Calculated properties

PbHgSe2 in R-3m by SevenNet-l3i5 (machine-learned potential) → formation energy from the elements -0.30 eV atom⁻¹
ordered Ge1.5Si1.5N4 in Cc, at 10 GPa by DFT-PBE → electron effective mass m* 0.41 mₑ
titanous chloride (TiCl3) in P-31m, on the lattice of ZrCl3 by PBE+D3(BJ) → density of states at the Fermi level 0.654 states/eV per atom, spin polarization around the Fermi energy 100 %, highest spin moment of any atom 0.846 Bohr magnetons
anatase-type tin(IV) oxide, -4.5% biaxial strain in the (100) plane, other dimensions held by DFT-PBEsol → theoretical direct band gap 2.786 eV [measured: unstrained SnO2 (rutile, P42/mnm): band gap 3.7 eV]